Computed values

| Compound | Symmetry | Theory | Remark | E$_{mix}$ (ref. Cd$_3$ZnO$_4$ and Mg$_3$ZnO$_4$, both Cmmm) [meV/atom] |
|---|---|---|---|---|
| MgCd$_2$ZnO$_4$ (magnesium cadmium zinc oxide) | Cmmm | LDA | doubtful: it includes the strain energy of another functional's geometry | 91.08 |